1. ZnSb (space group R-3m, no. 166): r2SCAN+D4 E<sub>form</sub> 0.0 eV per atom; vs lab value: ZnSb (Pbca): formation enthalpy -3.5 kcal/mol (298 K)
2. tetragonal Mn2NdSi2 (space group I4/mmm, No. 139): r²SCAN E<sub>form</sub> -0.6 eV per atom